Task: estimate the r2SCAN+rVV10 result for one Ne atom in amorphous Al3O3N (at one cell's lowest site, centred 2.18 Å from the nearest atom of the undisturbed glass, closest contact Ne to Al 2.27 Å, at rest) (remark: a learned potential made the glass).
Answer: Bader charge of Ne -0.06 e, largest displacement of an atom of the glass 0.21 Å and strain energy of the glass 0.12 eV

Task: estimate the r2SCAN+rVV10 result for one Ne atom in amorphous-phase MgSiO₃ (at one cell's bottleneck, in a ring of 3 Mg, 3 Si and 6 O atoms, centred 1.63 Å from the nearest atom of the undisturbed glass, closest contact Ne to O 2.33 Å, at the transition state) (remark: a learned potential made the glass; bonds of the glass change).
Answer: Bader charge of Ne -0.05 e, largest displacement of an atom of the glass 1.47 Å and strain energy of the glass 1.25 eV

Task: estimate the r2SCAN+rVV10 result for one Ne atom in amorphous MgAl2O4 (at one cell's bottleneck, in a ring of 2 Al, 2 Mg and 4 O atoms, centred 1.2 Å from the nearest atom of the undisturbed glass, closest contact Ne to Mg 1.93 Å, at the transition state) (remark: a learned potential made the glass; bonds of the glass change).
Answer: Bader charge of Ne -0.07 e, largest displacement of an atom of the glass 1.35 Å, strain energy of the glass 1.00 eV and strain energy that stays once the gas is removed 0.26 eV